Calculated properties

Lu4In2C3At6 [C2/m] by r2SCAN+D3(BJ) (remark: doubtful) → conduction-band effective mass 0.13 mₑ
InAl3As3Sb [Cm] by mBEEF → conduction-band effective mass 0.11 mₑ